Task: estimate the DFT-r2SCAN result for Nb2CN (P-3m1) (P-3m1-ordered, unlike-pair fraction 25%) (remark: doubtful: it includes the strain energy of another functional's geometry).
Answer: ΔE relative to the P-3m1 ordered structure (8% unlike pairs) -21.29 meV per atom